Calculated properties

compound	space group	system	method	remark	result	experiment
CrGe2Se3	Immm	-	optB88-vdW	-	density of states N(E) averaged over approximately E_F ± 0.2 eV 0.268 states/eV per atom; spin polarization P close to the Fermi level 99.85 %; maximum atom-resolved spin moment 3.565 μ_B	-
In₂GaAlS₆	P-6m2	under 0.5 GPa pressure	DFT (PBEsol)	doubtful: the gap is so narrow that the bands may be crossed or inverted	calculated band gap E_g 0.14 eV	-
Mo2SSe3	-	sheet, +0.75% biaxial strain in its plane	GFN1-xTB (tight binding)	-	strain-induced change in total energy 1.097 meV atom⁻¹; average in-plane stress σ_2D (+ tensile, − compressive) 0.715 N/m	-
MnFeNi₆	Cmmm	-	RPBE	-	density of states N(E) averaged over approximately E_F ± 0.4 eV 0.759 states/eV per atom; spin polarization P close to the Fermi level -26.02 %; maximum atom-resolved spin moment 3.356 μ_B	-
Ag₉Au₅	P3m1	-	DFT (PBE)	-	density of states N(E) averaged over approximately E_F ± 0.4 eV 0.274 states/eV per atom	-
cubic aluminium fluoride	-	ε_biax = -3% in the (001) plane, all other strains zero	DFT-LDA	-	electron effective mass 0.58 m_e	-
GaB₃N₃P	P3m1	in the AlB₃N₃P lattice	r²SCAN+D3(BJ)	-	calculated band gap E_g 0.62 eV	-
3C-silicon carbide	-	uniaxially strained by +3.6% along [110], zero transverse strain	DFT (PBE)	-	calculated minimum direct band gap 4.179 eV	unstrained SiC (cubic, F-43m): smallest direct gap 6.0 eV (300 K)
barium aluminum tantalate	P4/mmm	-	DFT (PBE)	-	calculated band gap E_g 0.95 eV	-
CsKHfF6	P3m1	+2.4% biaxial strain in the (0001) plane	DFT (PBEsol)	-	calculated band gap E_g 7.07 eV	-
D022 tantalum trialuminide	-	-	DFT (PBEsol)	-	density of states N(E) averaged over approximately E_F ± 0.2 eV 0.156 states/eV per atom; average Fermi velocity 3.452 10⁵ m/s	-
Ag4CuPdIn2	Pmm2	-	DFT (PBE)	-	density 9.722 g cm⁻³; mean nearest-neighbour (NN) spacing 2.844 Å; cell parameter a 4.745 Å; lattice parameter b 5.727 Å; cell parameter along the c axis 5.223 Å; ⟨d⟩ from the Pd site to its 12 NNs 2.931 Å	-